Calculated properties

| Compound | Space group | System | Theory | Result |
|---|---|---|---|---|
| rhombohedral CsSmSe₂ | R3̄m, No. 166 | As substitutional on Se (As_{Se}) | the study of a defect (r²SCAN+rVV10, against HSE06's band edges, with one trapped carrier's self-interaction removed) | defect's formation energy in mid-gap, under the growth that favours it 1.09 eV |
| monoclinic Tl₃AgTe₂ | P2₁/c, No. 14 | - | hybrid DFT (HSE06) | calculated band gap 0.9 eV |